DFT results

O5Ti2Y [Pmmn, no. 59] by DFT-r2SCAN → shear modulus 51 GPa, Young's modulus 134 GPa
Mo3Nb [Fm-3m, no. 225] by DFT-r2SCAN → shear modulus 107 GPa, Young's modulus 280 GPa
CaPd3Si2 [C2/m] by DFT-r2SCAN → shear modulus 52 GPa, Young's modulus 137 GPa
Y2Zn2Te [P-6m2] by r²SCAN+rVV10 → shear modulus 38 GPa, Young's modulus 97 GPa
AgSr3Zn [P21/m, no. 11] by DFT-PBEsol → shear modulus 9 GPa, Young's modulus 24 GPa
CaNiP2O7 [P-1] by r²SCAN+U → shear modulus 48 GPa, Young's modulus 122 GPa
Y2FeCo2 [Cmce] by DFT-r2SCAN → shear modulus 26 GPa, Young's modulus 70 GPa
TiZn4 [Imma, no. 74] by DFT-r2SCAN → shear modulus 49 GPa, Young's modulus 128 GPa
ordered Ta0.75Nb0.25 [Fm-3m, no. 225] by r²SCAN+rVV10 → shear modulus 60 GPa, Young's modulus 164 GPa
Sr2CeO4 [Pbam] by DFT-r2SCAN → shear modulus 50 GPa, Young's modulus 129 GPa
ZrVC2 [R-3m] by DFT-r2SCAN → shear modulus 188 GPa, Young's modulus 456 GPa
HgLaPb [P63/mmc, no. 194] by DFT-r2SCAN → shear modulus 29 GPa, Young's modulus 74 GPa